First-principles data

Within DFT-PBEsol, AlLuLa2O6 in C2/m is found to have an electron effective mass m* of 1.04 mₑ. α-NiS in P63/mmc (+3.6% biaxial strain in the (0001) plane, other dimensions held) was studied in MACE-MPA-0 (machine-learned potential), where its strain energy E_s equals 28.21 meV per atom and its mean in-plane stress (negative in compression) equals 8.605 GPa.